Within HSE06, Ba2As (I4/mmm) is found to have a lowest optical-branch frequency at the BZ center (negative for an imaginary mode) of -41.33 cm^-1.
ZnSiSb2 (Pna21) was studied in PBEsol, where its lowest optical-branch frequency at the BZ center (negative for an imaginary mode) equals 38.99 cm^-1.